Simulation summary

| formula | case | theory | remark | result |
|---|---|---|---|---|
| a-Ga-Zn-O (cation ratio Ga:Zn = 1:2) | O atom (bonded to 3 Ga at 1.84 to 2.05 Å), sample 5, generated by quenching, no defect introduced | HSE06 on r²SCAN geometries | such values missed their lab check; a learned potential made the glass | quadrupole coupling C_Q of ¹⁷O 4.66 MHz |
| a-Ga-Zn-O (cation ratio Ga:Zn = 1:1) | O atom (bonded to 2 Ga and 1 Zn; 3.04 Å from the defect) at interstitial H (charge +1; as a hydroxyl; nearest metals Ga at 2.3 Å, Zn at 2.4 Å, Zn at 2.5 Å, Ga at 2.7 Å and Ga at 2.8 Å) | r²SCAN | such values missed their lab check; a learned potential made the glass | quadrupole coupling C_Q of ¹⁷O 4.42 MHz; field-gradient asymmetry η 0.65 |
| a-In-Zn-O (cation ratio In:Zn = 5:1) | O atom (bonded to 2 In and 1 Zn; 2.89 Å from the defect) at an O vacancy holding one H (charge -1; as H on metal; the missing O was bonded to 3 In; nearest metals In at 1.8 Å, In at 2.1 Å, In at 2.4 Å, In at 3.4 Å and In at 3.6 Å) | HSE06 on r²SCAN geometries | such values missed their lab check; a learned potential made the glass; it may ionize in a larger cell; metals trap two of the electrons, and in HSE06 such forms are almost never as stable as charge +1 | quadrupole coupling C_Q of ¹⁷O 5.09 MHz |
| a-Ga-Zn-O (cation ratio Ga:Zn = 5:1) | O atom (neighbours Ga at 1.82 Å (which has 4 O), Ga at 1.90 Å (3 O), Zn at 1.98 Å (4 O); 2.97 Å from the defect) at an O vacancy with one H 2.1 Å away (charge -1; as H on metal; the missing O was bonded to 3 Ga; the metals nearest to the vacant site are Ga at 1.5 Å, Ga at 1.6 Å, Ga at 2.1 Å, Ga at 3.2 Å and Zn at 3.3 Å) | r²SCAN | such values missed their lab check; a learned potential made the glass; metals trap two of the electrons | quadrupole coupling C_Q of ¹⁷O 5.23 MHz; field-gradient asymmetry η 0.32 |